## rutile TiO<sub>2</sub> supercell (8 formula units) with 1 Si substituting for Ti, (001) film at +2% biaxial strain, space group C2, the ideal rutile cell's axes a ≤ b, single domain at 0 K and fixed strain
DFT (LDA) results
remark: the same calculation in r2SCAN+rVV10 missed its lab check; functionals disagree on how polar it is; the cell is polar, so this may be a frozen ferroelectric's response; undoped rutile TiO2 comes out much too soft
mean static permittivity: 130
static permittivity normal to the film: 145
static permittivity along a: 122
static permittivity along b: 122
static permittivity along c: 145

## bare Cu2O(111), ordered monolayer of the thiol C4H10S (R-SH → RS* + H*, R = butyl, H* on a surface anion)
optB88-vdW on rev-vdW-DF2 geometries results
remark: this kind of calculation missed its lab check; a non-stoichiometric surface may be more stable; at one density or more, the molecules pull a cation off the surface, and may etch it; at one density or more, includes a rearrangement of the surface
packing density with the lowest energy per molecule (out of 3.23 and 4.84): 3.23 molecules/nm²

## gas-phase ion-pair formation e⁻ + AlMe(acac) → Al(acac)⁺ + CH3⁻ + e⁻, acac: acetylacetonato
ωB97M-V//ωB97X-D3(BJ) results
remark: not checked against measurements
thermochemical threshold energy at 0 K: 8.61 eV

## oxygen vacancy in amorphous In–Ga–Zn–O (In:Ga:Zn = 1:1:2), model 7 (162 atoms/cell)
DD-PBE0 + transition-state theory with r2SCAN prefactors results
remark: a learned potential made the glass; not checked against measurements; corrected for the glass's own relaxation
activation energy of the defect's diffusivity (charge +2, 100 to 400 °C): 1.47 eV
log10 of the diffusivity's Arrhenius prefactor in cm²/s (charge +2, 100 to 400 °C): -1.2

## reaction Ti(NH3)(Cp)* → Ti(NH2)(Cp)* + H* on N/Ti-terminated TiN(100)
RPBE//rev-vdW-DF2 results
remark: this method puts whole depositions too far uphill
reaction energy (each species adsorbed separately): -0.74 eV

## the aqueous equilibrium [Ni(H2O)6]²⁺ + C2H3N ⇌ [Ni(C2H3N)(H2O)5]²⁺ + H2O, ligand, in any protonation state: acetonitrile
r2SCAN-D4/SMD//B3LYP-D4 with 12 explicit outer waters results
remark: the same calculation in ωB97M-V/SMD missed its lab check; the method's mean absolute error on like measurements is 1.9 log units
log10 of the binding constant at 25 °C: 5.3

## BF<sub>3</sub> on AlN(0001) with the top Al atoms 75% NH<sub>2</sub>- and 25% NH<sub>3</sub>-covered, adsorbed without dissociation, 1.00/nm²
r2SCAN+rVV10 results
remark: not checked against measurements; the slab has an unscreened polarization field
adsorption energy (negative if bound): -1.20 eV

## Si<sub>2</sub>H<sub>6</sub> adsorbed on Mo(110) with an Br precoverage of 5.3 nm⁻², supercell area of 1.12 nm²
r2SCAN+rVV10//rev-vdW-DF2 results
remark: the same calculation in rev-vdW-DF2 missed its lab check on clean surfaces; an adsorbed state may be short-lived; only a state on top of the layer, and a chemisorbed one may have been missed; it may split as it lands
adsorption energy (negative if bound): -0.34 eV

## the gas-phase dissociative electron attachment e⁻ + nOctSH → CH3CH2CH2CH2CH2CH2CH2⁻ + CH2SH, parent molecule: 1-octanethiol
PBE0-D3(BJ)//ωB97X-D3(BJ) results
remark: not checked against measurements
thermochemical threshold energy at 0 K: 3.49 eV

## gas-phase dissociation ZnCl2(NHMe2)⁺ (in loosely held pieces) → ZnCl(NHMe2) + Cl⁺
ωB97M-V//ωB97X-D3(BJ) results
remark: not checked against measurements
dissociation energy at 0 K: 8.79 eV

## amorphous 2:2:1 indium-gallium-zinc oxide, O atom (bonded to 1 In, 1 Ga and 1 Zn; 3.02 Å from the defect) at interstitial H (charge +1; as a hydroxyl; nearest metals Ga at 2.5 Å, In at 2.7 Å, Ga at 2.8 Å, Zn at 2.8 Å and In at 2.9 Å)
DFT (r2SCAN) results
remark: such values missed their lab check; a learned potential made the glass
quadrupole coupling C_Q of ¹⁷O: 3.60 MHz
field-gradient asymmetry η: 0.50

## amorphous SiO2 on amorphous InGaZnO4, O atom (bonded to 1 Si at 1.59 Å and 1 In at 2.00 Å with an angle of 144°; 2.6 Å from the defect's centre; 1.1 Å into the amorphous SiO2 from the interface) at an O vacancy (charge +2; 1.3 Å into the amorphous InGaZnO4 from the interface) in a stack
PBEsol ΔSCF on HSE06 geometries results
remark: atoms' shifts narrowly missed their lab check; one small model of the interface; includes a wider rearrangement of the stack; atoms move off their sites; includes this model's interface dipole
final-state (screening) part of the O 1s shift (relative to the mean line inside the amorphous InGaZnO4 without the defect): 0.99 eV

## Σ3 (55-7)/(-1-13)[1-10] ATGB in fcc Au
RPBE results
remark: the same calculation in r2SCAN missed its lab check; a lower structure may exist; may depend on the cell's size
grain boundary energy: 0.223 J/m²

## polar orthorhombic (Pca21) HfO<sub>2</sub> with La on 3.12% of the cation sites and Ta on 3.12% of the cation sites, mechanically free, single SQS configuration Hf<sub>30</sub>LaTaO<sub>64</sub>, uniform polarization flip, spacer layers turn polar and polar layers turn into spacers
DFT-PBEsol results
remark: the same calculation in r2SCAN+rVV10 missed its lab check; another path to the same state is lower; real films switch at far lower fields
intrinsic coercive field from the path's steepest slope (forward): 14.1 MV/cm
intrinsic coercive field from the path's steepest slope (backward): 15.1 MV/cm

## germanium-doped β-Ga<sub>2</sub>O<sub>3</sub> (C2/m) at a doping level of 9.5×10²⁰ cm⁻³ (2.5% of the gallium sites), periodic supercell, dopant charge state q = 0, site next to 4 O, undoped r2SCAN cell parameters, site point group m, SOC not included
LAK on r2SCAN geometries results
remark: the same calculation in HSE06 missed its lab check; another form is close in energy, and other methods may prefer it
computed change in the band gap on doping (between the host-like band edges): -0.069 eV

## a-Si<sub>3</sub>N<sub>4</sub> with 4.3 NH<sub>2</sub>/nm² and 4.3 NH/nm², O atom (bonded to Ru; accepting 2 H bonds from N) of intact adsorbed RuO4, adsorbed at an areal density of 0.86/nm²
HSE06 ΔSCF on r2SCAN+rVV10 geometries results
remark: its lab check passed, but had no case like this; one small patch, and a learned potential made the glass; the surface is metastable, as it has a lower form; a bond of the surface opens; less sure, as electrons probably drifted into a level that the hole pulls down
core-level O 1s binding energy (from the vacuum level of the adsorbate-free surface, calibrated to one measured line): 534.78 eV